Calculated properties

Q: What does r2SCAN+rVV10 give for a C atom (bonded to O and Mo; one of 6 alike) of intact adsorbed Mo(CO)6 on surface-fluorinated monoclinic HfO2(001) bearing 7.6 bridging fluorine atoms per square nanometer (coverage 0.95 per nm²) (remark: one of several forms of this termination; the surface is metastable, as it has a lower form)?
A: The interatomic distance between bonded C and O atoms is 1.14 Å, the interatomic distance between bonded C and Mo atoms is 2.07 Å and the height h above the top non-H atom of the adsorbate-free slab is 4.6 Å.

Q: What does r2SCAN give for C on O's site next to F on O's site in bixbyite In2O3 [Ia-3] (charge +1, C1 symmetry)?
A: The bond length r(C–O) in the defect centre is 1.577 Å, the ⟨d(F–In)⟩ over 2 In neighbors of the defect F is 2.202 Å and the net spin magnetic moment is 0 μB.

Q: What does r2SCAN+rVV10 give for a C atom (in C6MoO5; bonded to O and Mo; one of 5 alike) of reacted Mo(CO)6 (split into C6MoO5 (on Al) and O (on Al)) on Al(111) (clean surface) (coverage 0.91 per nm²) (remark: other products may be lower)?
A: The interatomic distance between bonded C and O atoms is 1.15 Å, the interatomic distance between bonded C and Mo atoms is 2.04 Å and the height h above the top non-H atom of the adsorbate-free slab is 3.3 Å.

Q: What does r2SCAN+rVV10 give for a C atom (in C3CoNO4; bonded to O and Co) of reacted Co(CO)3(NO) (split into C2CoNO3 (on Ir) and CO (on Ir and O)) on Ir(111), with a quarter layer of O in fcc hollows (2×2) (coverage 0.98 per nm²) (remark: other products may be lower)?
A: The interatomic distance between bonded C and O atoms is 1.13 Å, the interatomic distance between bonded C and Co atoms is 1.77 Å and the height h above the top non-H atom of the adsorbate-free slab is 3.0 Å.